Simulation summary

We ran r2SCAN meta-GGA on Sr16Nb7SbO24N8 in Amm2 and found that its ΔEf is -2.6 eV/atom.
We ran vdW-DF-cx on Ta2CSe2 in P-3m1 and found that its ΔEf is -0.9 eV/atom.
When Mn3FeAl4 in P4/mmm is calculated with r2SCAN meta-GGA, the ΔEf is -0.3 eV/atom.
When Ta4Ru in R-3m is calculated with r2SCAN meta-GGA, the ΔEf is -0.2 eV/atom.
When In5As3S3 in Cm is calculated with r2SCAN+rVV10, the ΔEf is -0.5 eV/atom.
When In3CrF6 in Pmn21 is calculated with r2SCAN+U, the ΔEf is -2.3 eV/atom.
We ran r2SCAN+U on Ca7Ni12ReO32 in Cm and found that its ΔEf is -1.6 eV/atom.
When GdAg2 in I4/mmm is calculated with r2SCAN meta-GGA, the ΔEf is -0.2 eV/atom.